Simulation summary

At the r²SCAN level, AsCaNaO4 (I-4) shows a lowest zone-center optical phonon frequency (negative if imaginary) of 107.8 cm^-1, a mean high-frequency relative permittivity of 2.403, an orientationally averaged refractive index in the long-wavelength limit of 1.550 and an optical anisotropy Δn (n_e − n_o) of 0.061.
At the r2SCAN+rVV10 level, Cd5MgS6 (Cm) (biaxially strained by -1.2% in the (010) plane) shows an average volume per atom of 24.3 Å³ per atom.
According to r²SCAN, AgCu4Ti (F-43m) has an electron-phonon coupling strength λ of 0.699 and an electron mean free path at room temperature of 2.220 nm.
At the HSE level, Ba2F5 (Ibam) shows a calculated band gap E_g of 0.00 eV.
At the GGA-PBEsol level, Ca2La4NOPb2 (I4/mmm) shows a density of states within about 0.2 eV of the Fermi energy of 0.658 states/eV per atom, a G_VRH of 40.77 GPa, a Young's modulus (Voigt–Reuss–Hill average) of 102.0 GPa, an elastic tensor component C11 of 114.6 GPa, an elastic tensor component C12 of 59.10 GPa and an elastic tensor component C13 of 41.39 GPa.
At the HSE level, AlV2 (Cmcm) (P = 9 GPa) shows a lowest zone-center optical phonon frequency (negative if imaginary) of -54.54 cm^-1.
According to HSE, ordered MgSe0.6Te0.4 (R3m) has a calculated band gap E_g of 2.54 eV.
According to HSE, ordered Cd0.75Hg0.25Se (I-42m) has a calculated direct gap E_g,dir of 1.037 eV.
According to AM05, KCdCl2Br (P4/mmm) has a calculated band gap E_g of 1.33 eV.
According to r2SCAN+rVV10, AsKLiNaS4 (I-4) has a hole effective mass (harmonic mean over directions) of 1.764 m_e.
According to DFT-LDA, HgSiSr (P6_3/mmc) (uniaxial [0001] strain of +1.6%) has an average volume per atom of 24.2 Å³ per atom.
At the HSE06+D3(BJ) level, AgAuS2 (C2/m) (+1% uniaxial strain along [100]) shows an energy relative to the unstrained structure of 0.173 meV/atom and a stress along the uniaxial loading direction (positive for tension) of 0.282 GPa.
According to DFT-LDA, SrMg5 (F-43m) has a K_0 of 33 GPa.
According to PET-OMat-S (machine-learned potential), GeIn3 (I4/mmm) (remark: doubtful: it relaxed to a cell whose proportions differ from the given one's by over 8%) has an enthalpy of formation of 0.09 eV per atom.
At the WC level, GeSi4Sn (Imm2) (remark: doubtful: it includes the strain energy of another functional's geometry) shows an enthalpy of formation of 0.09 eV per atom.
At the r²SCAN level, CGeMo2 (R3m) (with the lattice vectors of V2CGe) shows an average nearest-neighbour interatomic distance of 2.194 angstrom and an average Mo-site bond length (3 nearest neighbors) of 2.073 angstrom.